Calculated properties

r2SCAN meta-GGA run on Pt9Zn2In (P4/mmm) finished: occupation n_5p per In atom = 2.1, occupied In 5p band center relative to the Fermi level = -4.74 eV
r2SCAN meta-GGA run on Ti4In3Al (P4/mmm) finished: occupation n_3p per Al atom = 2.4, occupied Al 3p band center relative to the Fermi level = -2.87 eV
r2SCAN+rVV10 run on C6H5Cl2NaO4S (P21/c) finished: occupation n_1s per H atom = 0.6, centre of gravity of the occupied H 1s states with respect to the top of the valence band = -5.93 eV, occupation n_2p per C atom = 2.8, centre of gravity of the occupied C 2p states with respect to the top of the valence band = -4.70 eV, occupation n_2p per O atom = 4.9, centre of gravity of the occupied O 2p states with respect to the top of the valence band = -3.08 eV
r2SCAN+rVV10 run on C30H28S2 (P-1) finished: occupation n_2p per C atom = 3.1, occupation n_1s per H atom = 0.7, centre of gravity of the occupied H 1s states with respect to the top of the valence band = -5.45 eV, occupation n_3p per S atom = 3.9, centre of gravity of the occupied S 3p states with respect to the top of the valence band = -4.13 eV
r2SCAN meta-GGA run on NiIrVS4 (Imma) finished: occupation n_3p per S atom = 4.6, occupied S 3p band center relative to the Fermi level = -4.19 eV
r2SCAN meta-GGA run on V3Co2Ga2 (R-3m) finished: occupation n_3d per V atom = 4.0, occupied V 3d band center relative to the Fermi level = -1.61 eV, occupation n_3d per Co atom = 7.9, occupied Co 3d band center relative to the Fermi level = -2.18 eV, occupation n_4s per Ga atom = 1.2, occupied Ga 4s band center relative to the Fermi level = -7.54 eV
r2SCAN meta-GGA run on Ba14Rh3Au6 (Cm) finished: occupation n_5p per Ba atom = 6.0, occupied Ba 5p band center relative to the Fermi level = -14.26 eV, occupation n_4d per Rh atom = 9.1, occupied Rh 4d band center relative to the Fermi level = -1.96 eV, occupation n_5d per Au atom = 9.9, occupied Au 5d band center relative to the Fermi level = -4.66 eV
r2SCAN meta-GGA run on Y2Ni3Ge4 (Cmce) finished: occupation n_4p per Ge atom = 2.9, occupied Ge 4p band center relative to the Fermi level = -3.40 eV
r2SCAN meta-GGA run on Zr6IrC4 (Cmcm) finished: occupation n_4d per Zr atom = 2.8, occupation n_5d per Ir atom = 8.0, occupied Ir 5d band center relative to the Fermi level = -3.00 eV, occupation n_2p per C atom = 3.3, occupied C 2p band center relative to the Fermi level = -2.67 eV
r2SCAN meta-GGA run on ZrMn6GaGe5 (P-6m2) finished: occupation n_4d per Zr atom = 3.2, occupied Zr 4d band center relative to the Fermi level = -2.39 eV, occupation n_3d per Mn atom = 5.9, occupied Mn 3d band center relative to the Fermi level = -2.05 eV, occupation n_4s per Ga atom = 1.2, occupied Ga 4s band center relative to the Fermi level = -7.03 eV
r2SCAN meta-GGA run on TbVO2(SeO3)2 (P21/m) finished: occupation n_2p per O atom = 4.8, centre of gravity of the occupied O 2p states with respect to the top of the valence band = -2.73 eV
r2SCAN meta-GGA run on MgInGaO4 (R3m) finished: occupation n_5s per In atom = 0.6, centre of gravity of the occupied In 5s states with respect to the top of the valence band = -4.16 eV, occupation n_5p per In atom = 0.7, centre of gravity of the occupied In 5p states with respect to the top of the valence band = -2.50 eV, occupation n_4s per Ga atom = 0.5, centre of gravity of the occupied Ga 4s states with respect to the top of the valence band = -5.53 eV
r2SCAN meta-GGA run on CaPd4Zn2Ga (R-3m) finished: occupation n_4d per Pd atom = 9.5, occupied Pd 4d band center relative to the Fermi level = -3.22 eV, occupation n_3d per Zn atom = 10, occupied Zn 3d band center relative to the Fermi level = -7.34 eV, occupation n_4s per Ga atom = 1.2, occupied Ga 4s band center relative to the Fermi level = -7.21 eV
r2SCAN meta-GGA run on NaGd(SeO4)2 (P-1) finished: occupation n_2p per O atom = 4.9, centre of gravity of the occupied O 2p states with respect to the top of the valence band = -2.19 eV
r2SCAN meta-GGA run on Co3Ir2Pt2 (C2/m) finished: occupation n_3d per Co atom = 7.6, occupied Co 3d band center relative to the Fermi level = -2.78 eV, occupation n_5d per Ir atom = 8.0, occupied Ir 5d band center relative to the Fermi level = -3.52 eV, occupation n_5d per Pt atom = 9.0, occupied Pt 5d band center relative to the Fermi level = -3.92 eV
r2SCAN meta-GGA run on GdVB4 (Pbam) finished: occupation n_2p per B atom = 2.5, occupied B 2p band center relative to the Fermi level = -3.94 eV
r2SCAN+rVV10 run on Ca3LaBi3 (P213) finished: occupation n_5d per La atom = 2.1, occupation n_4f per La atom = 0.2, centre of gravity of the occupied La 4f states with respect to the top of the valence band = -1.15 eV, occupation n_6s per Bi atom = 1.7, centre of gravity of the occupied Bi 6s states with respect to the top of the valence band = -10.32 eV, occupation n_6p per Bi atom = 4.5
r2SCAN+rVV10 run on K2Ag2SnSe4 (P2/c) finished: occupation n_3p per K atom = 6.0, centre of gravity of the occupied K 3p states with respect to the top of the valence band = -13.77 eV, occupation n_4d per Ag atom = 9.9, centre of gravity of the occupied Ag 4d states with respect to the top of the valence band = -3.21 eV, occupation n_5s per Sn atom = 1.3, centre of gravity of the occupied Sn 5s states with respect to the top of the valence band = -8.02 eV
r2SCAN meta-GGA run on La2IrPdP2O2 (P-4m2) finished: occupation n_4d per Pd atom = 9.1, occupied Pd 4d band center relative to the Fermi level = -4.43 eV, occupation n_3p per P atom = 3.6, occupied P 3p band center relative to the Fermi level = -4.60 eV, occupation n_2p per O atom = 4.7, occupied O 2p band center relative to the Fermi level = -4.23 eV
r2SCAN meta-GGA run on La2Mg15Al2 (R-3m) finished: occupation n_5d per La atom = 3.1, occupied La 5d band center relative to the Fermi level = -1.41 eV, occupation n_4f per La atom = 0.1, occupied La 4f band center relative to the Fermi level = -0.93 eV, occupation n_3p per Al atom = 3.2, occupied Al 3p band center relative to the Fermi level = -2.54 eV
r2SCAN meta-GGA run on Ca2Mg2Cu (Cmc21) finished: occupation n_3d per Cu atom = 9.9, occupied Cu 3d band center relative to the Fermi level = -2.93 eV
r2SCAN+rVV10 run on La5P4F (I4) finished: occupation n_2p per F atom = 5.6, occupied F 2p band center relative to the Fermi level = -7.34 eV
r2SCAN meta-GGA run on La3W2N6 (I4/mmm) finished: occupation n_2p per N atom = 4.0, occupied N 2p band center relative to the Fermi level = -4.40 eV
r2SCAN meta-GGA run on Sc8Cu2In (C2/m) finished: occupation n_3d per Sc atom = 1.9, occupied Sc 3d band center relative to the Fermi level = -1.14 eV, occupation n_3d per Cu atom = 9.6, occupied Cu 3d band center relative to the Fermi level = -3.51 eV, occupation n_5s per In atom = 1.3, occupied In 5s band center relative to the Fermi level = -5.79 eV